First-principles data

DFT-HSE06 predicts that Sr2La6Cu7FeO20 (space group Pm) has a theoretical least direct gap of 1.70 eV.
DFT-HSE06 predicts that NaBr7 (space group P-1, #2) has a theoretical least direct gap of 2.77 eV and a theoretical band gap with spin-orbit coupling of 2.43 eV.
DFT-HSE06 predicts that Cs2TlIrI6 (space group Fm-3m) has a theoretical least direct gap of 2.27 eV, a theoretical band gap with spin-orbit coupling of 1.86 eV and a theoretical least direct gap with spin-orbit coupling of 1.89 eV.
DFT-HSE06 gives CoNi2Br6 (space group C2/m, #12) a theoretical least direct gap of 3.48 eV.